Calculated properties

We ran HISS on nitrogen vacancy (V_N) in the vicinity of the Si₃N₄/Si(111) interface (interface 2, depth 3.6 Å into a-Si₃N₄, 3 silicon neighbors) (remark: one site in one model; a metastable level in HSE06; the glass itself may hold the carrier; the carrier is trapped on other atoms nearby; not converged with the cell's size; the same calculation in HSE06 missed its lab check) and found that its thermodynamic charge-state transition energy (+3/+2) from the top of the silicon valence band is 0.10 eV and its thermodynamic charge-state transition energy (0/-1) from the top of the silicon valence band is 1.26 eV.
When F incorporated on the C sublattice (F_C) in 4H-silicon carbide (P6₃mc, no. 186) (Wyckoff 2b site, 4-fold coordinated by Si, mean neighbour distance 1.88 Å) is calculated with HSE06, the minimum F–Si interatomic distance in charge state +3 is 2.15 angstrom, the fluorine displacement from the lattice site in the +3 charge state is 0.04 angstrom, the minimum F–Si interatomic distance in charge state +1 is 1.75 angstrom, the fluorine displacement from the lattice site in the +1 charge state is 0.79 angstrom, the minimum F–Si interatomic distance in charge state 0 is 1.67 angstrom and the fluorine displacement from the lattice site in the 0 charge state is 0.77 angstrom.
We ran HSEsol on Sn incorporated on the Zr sublattice (Sn_Zr) in monoclinic zirconium dioxide (P2₁/c, no. 14) (most favourable atomic arrangement for each defect charge) (remark: not checked against measurements) and found that its (+1/0) level relative to the valence band maximum is 0.20 eV, its pressure dependence of the (+1/0) level above E_V, d(E_T − E_V)/dP is -2 meV/GPa and its linear pressure coefficient of E_CBM − ε(+1/0) is 8 meV/GPa.
When F⁻-induced Si–H bond scission in the SiGe model cluster Si(GeH₃)(SiH₃)₂–H in water (associative pathway, 3 additional explicit waters, etchant concentration 1 mol/L) is calculated with ωB97M-V/SMD//B3LYP-D4 (remark: this method missed its lab check; the change with temperature is unreliable), the activation free energy at 80 °C (largest rise from the reactants or any earlier minimum) is 141.4 kJ/mol and the base-10 logarithm of the per-bond Eyring rate in s⁻¹ at 80 °C and an etchant concentration of 1 mol L⁻¹ is -8.0.
We ran transition-state theory on r2SCAN+rVV10 on the reaction H2(g) + Cl* → H* + HCl(g) (exchange with a surface group; the two bonds swap partners) at a surface Ge atom on Cl-covered Ge(111) (periodic surface cell, 1.25 nm²) (remark: not checked against measurements) and found that its base-10 logarithm of the per-site rate (s⁻¹, per free site) of barrier crossing from the gas at 1 Torr and 300 °C is -13.7, its base-10 logarithm of the per-site rate (s⁻¹, per free site) of barrier crossing from the gas at 1 Torr and 400 °C is -11.0 and its base-10 logarithm of the per-site rate (s⁻¹, per free site) of barrier crossing from the gas at 1 Torr and 500 °C is -9.1.
When the reaction Ir(acac)* → Ir* + acac* on Ir(211) (acac: acetylacetonate) is calculated with harmonic transition-state theory on optB88-vdW//rev-vdW-DF2 (remark: the same calculation in rev-vdW-DF2 missed its lab check on barriers; the saddle is mainly another motion than the bond's breaking), the log10 k_f(200 °C) in s⁻¹ is 7.0, the log10 k_f(300 °C) in s⁻¹ is 8.0, the log10 k_f(400 °C) in s⁻¹ is 8.8 and the log10 of the backward rate constant in site⁻¹ s⁻¹ at 300 °C and unit coverages is 6.6.
We ran ωB97M-V//PBE0-D3(BJ) on the gas-phase reaction GaMe2(SiCl3) → GaMe2 + SiCl3 (remark: not checked against measurements) and found that its bond strength as the dissociation enthalpy at T = 298 K is 303.6 kJ/mol, its reaction Gibbs energy, Δ_rG, at T = 298 K and p = 1 bar is 257 kJ/mol, its reaction Gibbs energy, Δ_rG, at T = 500 K and p = 1 bar is 223 kJ/mol and its reaction Gibbs energy, Δ_rG, at T = 700 K and p = 1 bar is 189 kJ/mol.
When the C11b MoSi2(110) / 4 atomic planes of bcc Ta(110) / C11b MoSi2(110) junction (stack listed bottom to top, 3:7:3 surface unit cells, maximum strain 2.1%, twist between close-packed rows of successive crystals 6° then 6°) is calculated with r2SCAN (remark: an idealized interface), the net Q_Bader/A of the bottom MoSi₂ is -3.8 e/nm², the net charge per unit area of the Ta from Bader analysis is 7.6 e/nm² and the net Bader charge per area of the upper MoSi₂ is -3.8 e/nm².
We ran transition-state theory on rev-vdW-DF2//r2SCAN+rVV10 on the reaction Ru(tmm)(CO)3 → Ru(tmm)(CO)2* + CO* (Ru(tmm)(CO)3 = tricarbonyl(trimethylenemethane)ruthenium) at a full inhibitor layer of acetylacetone (enol) (bound by Hacac → C5H7O2* + ½ H2; 2.4 per nm²) on bare Pt(111) slab (1.67 nm² periodic slab, gas held at 10 Pa) (remark: not checked against measurements; a higher saddle may lie on the way; from a constrained structure, not a true saddle; with estimated vibrations) and found that its common logarithm of the forward reaction rate coefficient (per second, from the adsorbed state) at 250 °C is -15.0.
When a C atom (in a molecule with no bond to the surface; bonded to H and 2 C; one of 4 alike) of intact adsorbed benzotriazole on amorphous SiO₂ with a surface Si-CH₃ density of 4.1 nm⁻² (adsorbate coverage of 0.69 per nm²) is calculated with r2SCAN+rVV10 (remark: one small patch, and a learned potential made the glass), the internuclear distance of the carbon-hydrogen bond is 1.08 angstrom, the shortest C-C bond distance is 1.38 angstrom, the length of the longest carbon–carbon bond is 1.41 angstrom and the height h above the top non-H atom of the adsorbate-free slab is -0.8 angstrom.
We ran ωB97M-V//r2SCAN+rVV10 on the reaction [C2H5O]* + MoO2Cl2 → Cl* + [C2H5O]MoO2Cl at a full inhibitor layer of ethanol (bound by EtOH + OH* → C2H5O* + H2O; 3.4 per nm²), less one molecule per cell, on amorphous WO₃ with 4.1 × 10¹⁴ OH/cm² (model of W native oxide) (simulation cell cross-section 1.46 nm²) (remark: not checked against measurements; from a constrained structure, not a true saddle; one patch of a glass that a learned potential made; the true top may be higher) and found that its apparent activation energy relative to the separated reactants is 0.19 eV and its activation barrier from the adsorbed state is 1.00 eV.
When the gas-phase reaction AlBr3(PH3) → AlBr3 + PH3 is calculated with a collision-limit estimate on ωB97M-V//PBE0-D3(BJ) (remark: not checked against measurements), the upper bound on log10(k∞/s⁻¹) at 200 °C is 9.4, the upper bound on log10(k∞/s⁻¹) at 300 °C is 10.8 and the upper bound on log10(k∞/s⁻¹) at 400 °C is 11.8.
We ran harmonic transition-state theory on optB88-vdW//rev-vdW-DF2 on the H-transfer step from adsorbed CH₃NC(CH₃)O to the Ru(10-15) surface, CH₃NC(CH₃)O* → CH₃C(O)NCH₂* + H* (remark: the same calculation in rev-vdW-DF2 missed its lab check on barriers) and found that its log10 k_f(200 °C) in s⁻¹ is 5.1, its log10 k_f(300 °C) in s⁻¹ is 6.4, its log10 k_f(400 °C) in s⁻¹ is 7.3 and its log10 of the backward rate constant in site⁻¹ s⁻¹ at 300 °C and unit coverages is 5.5.
When gaseous TaF5(py)⁻ (doublet, anion of: pentafluoro(pyridine)tantalum) is calculated with ωB97X-D3(BJ), the Hirshfeld spin population on the pyridine ligand is 0.85.
We ran rev-vdW-DF2 on Si₂H₆ adsorbed on the Ni/Si-terminated NiSi(111) surface (remark: this method missed its lab check; some starts fell apart, so it may be short-lived) and found that its binding energy to the surface (negative if bound) is -0.45 eV and its formation energy with SiH₄(g) and H₂(g) as reference states is -0.34 eV.
When Si(CH₃)(NH₂)₂(NHSiH₃) + H₃PO₄ = Si(CH₃)(NH₂)₂(OP(O)(OH)₂) + SiH₃(NH₂) (aqueous, forward reaction) (1 mol dm⁻³ in pure water, undissociated forms, no explicit solvent) is calculated with LC-ωPBE-D3(BJ)/SMD//B3LYP-D4 (remark: checked against only a few measurements), the Gibbs free energy change for the reaction at 25 °C is -80.3 kJ/mol.
When the reaction Al(acac)I2* → AlI2* + acac* on Al-terminated θ-CuAl2(001) (acac: acetylacetonate) is calculated with harmonic transition-state theory on r2SCAN+rVV10//rev-vdW-DF2 (remark: the same calculation in rev-vdW-DF2 missed its lab check on barriers; DFT didn't follow the whole path), the log10 of the reactive uptake coefficient per gas-surface collision at T = 300 °C is 0.0.
When rutile TiO₂ with 1 Ti replaced by Ca and 2 by Ta in a supercell of 16 formula units (most stable of the configurations tested, unstressed P1 structure, axes as in ideal rutile with a ≤ b) is calculated with LDA (remark: the same calculation in PBEsol on the r2SCAN+rVV10 structure missed its lab check; the rutile cell can't hold a distortion that may lower it), the aa component of the electronic dielectric tensor is 6.91, the high-frequency dielectric constant along b is 6.88 and the optical-frequency dielectric constant for E ∥ c is 7.99.
When the gas-phase EI fragmentation H₂S + e⁻ → [SH]⁺ + H + 2e⁻ is calculated with CCSD(T)//ωB97X-D3(BJ) (remark: not checked against measurements), the reaction threshold energy from thermochemistry at 0 K is 14.19 eV.
We ran r2SCAN+rVV10//PBE0-D3(BJ) on the gas-phase reaction cyclo[C(CH2CH3)CH2CH2CHCHCH] → cyclo[C(CHCH3)CH2CHCHCHCH] + H2 (remark: not checked against measurements) and found that its heat of reaction, ΔH, at 298 K is 99.0 kJ/mol.
We ran RPBE//rev-vdW-DF2 on cyclo[CCCH₂CH₂CCCH₂CH](ads) + O(ads) → cyclo[CCCH₂CHCCCHCH₂](ads) + OH(ads) on Rh(211) and found that its E_a relative to separately adsorbed reactants is 1.53 eV.
When MgO (rock salt) (epitaxial (001) film fully strained on TiN, I4/mmm phase) is calculated with r2SCAN+rVV10 (remark: not checked against measurements; functionals give different space groups), the mean magnesium–ligand distance is 2.102 angstrom, the minimum first-shell bond length R_min of Mg is 2.083 angstrom, the effective coordination number of Mg is 6, the largest deviation of Mg from its ideal lattice site is 0.00 angstrom and the largest deviation of O from its ideal lattice site is 0.00 angstrom.
When Pb on Zr's site in HfZrO4 (Cmmm) is calculated with HSE06 (remark: spin-orbit coupling matters here, and is left out; the host's gap may be too narrow), the (0/−2) level relative to the valence band maximum is 2.98 eV and the (0/−2) level's depth below the conduction band minimum is 2.34 eV.
When the reaction Mo((CH3)3CN)2* → Mo(CH3C(CH2)(CH3)N)((CH3)3CN)* + H* on Si-terminated hexagonal MoSi2(10-11) is calculated with rev-vdW-DF2 (remark: this method missed its lab check), the E_a from the adsorbed reactant is 1.36 eV.
When the gas-phase electron-impact dissociative ionization IrH(CO) + e⁻ → CO⁺ + IrH + 2e⁻ is calculated with ωB97M-V//ωB97X-D3(BJ) (remark: not checked against measurements; includes a large, rough spin-orbit shift), the reaction threshold energy from thermochemistry at 0 K is 16.30 eV.
When gaseous Ni(MeCp)2 (name: bis(methylcyclopentadienyl)nickel) is calculated with ωB97M-V without VV10//ωB97X-D3(BJ) (remark: not checked against measurements), the static isotropic electronic polarizability α_iso is 22.8 Å3.
When an O vacancy with added N near the interface of amorphous Al2O3 on amorphous InGaZn4O7 (2.2 Å into the amorphous InGaZn4O7 from interface 1) is calculated with TASK (remark: one site in one model; shallow levels aren't counted; includes a wider rearrangement of the stack), the equilibrium charge state for E_F = E_VBM of a-InGaZn₄O₇ is 3 e and the stable charge q with the Fermi energy at the amorphous InGaZn₄O₇ conduction-band edge is -1 e.
When rhombohedral Sr-Al compound Sr₅Al₉ (R-3m, no. 166) (crystal structure from r2SCAN) is calculated with PBEsol + Boltzmann transport with a constant mean free path (remark: not checked against measurements), the Δρ_⊥/ρ_0 (orbital, averaged over three axes, Bλ = 100 T·nm) is 3.8 %, the Δρ_⊥/ρ_0 (orbital, averaged over three axes, Bλ = 1000 T·nm) is 110 %, the longitudinal orbital magnetoresistance Δρ/ρ at Bℓ = 100 T nm, averaged over three axes is 2.1 % and the longitudinal orbital magnetoresistance Δρ/ρ at Bℓ = 1000 T nm, averaged over three axes is 33 %.
We ran HSE06 on r2SCAN+rVV10 geometries on polar orthorhombic (Pca21) Hf0.5Zr0.5O2 with La on 6.25% of the cation sites and compensating vacancies on 1.56% of the O sites ((001) film at -2% biaxial strain, one quasi-random Hf15Zr15La2O63 cell, uniform polarization reversal with oxygen crossing the cation planes, through Pbcm) (remark: not checked against measurements) and found that its energy barrier for polarization reversal is 150.8 meV per formula unit.
We ran LAK on r2SCAN geometries on an O atom (bonded to 4 In at 2.10 to 2.32 Å) in a-InGaZnO (In:Ga:Zn = 3:1:2) (defect-free quenched configuration #7) (remark: such values missed their lab check; a learned potential made the glass; the sign means little, as η is near 1) and found that its ¹⁷O quadrupolar coupling constant C_Q is -1.67 MHz.
We ran HSE06 on Cl on O's site in amorphous Ga2O3 (at an O site originally bonded to Ga at 1.90 Å, Ga at 1.90 Å, Ga at 1.98 Å) (remark: a learned potential made the glass; not checked against measurements; one site in one model) and found that its (+1/−1) level's depth below the conduction band minimum is -0.23 eV.
We ran rev-vdW-DF2 on r2SCAN+rVV10 geometries on one Cs atom on free-standing pristine hexagonal bilayer SiO2 (remark: the same calculation in r2SCAN+rVV10 missed its lab check) and found that its binding energy at the global-minimum site with respect to the free atom, positive if bound is 0.85 eV and its saddle-point energy for passing through, measured from the free-atom limit is 2.08 eV.